Calculated properties

Formula  Symmetry  Method  Density of states within about 0.2 eV of the Fermi level [states/eV per atom]  Mean Fermi velocity [10⁵ m/s]
NiAs-type NbS  P63/mmc, #194  LDA  0.681  5.271